AgMgF5 (C2/c) (gap: G0W0) was studied in the Bethe-Salpeter equation (on r²SCAN's bands, from G0W0's gap), where its theoretical E_opt (lowest bright exciton, QP gap from G0W0) equals 3.75 eV. grossite CaAl4O7 (gap: G0W0) was studied in the Bethe-Salpeter equation (on r²SCAN's bands, from G0W0's gap), where its theoretical E_opt (lowest bright exciton, QP gap from G0W0) equals 6.61 eV. ferroelectric LiTaO3 (R3c, no. 161) (gap: G0W0) was studied in the Bethe-Salpeter equation (on r²SCAN's bands, from G0W0's gap), where its theoretical E_opt (lowest bright exciton, QP gap from G0W0) equals 5.42 eV. tetragonal KPN2 (I-42d, no. 122) was studied in the Bethe-Salpeter equation (on r²SCAN's bands, from G0W0's gap), where its theoretical E_opt (lowest bright exciton, QP gap from G0W0) equals 5.65 eV.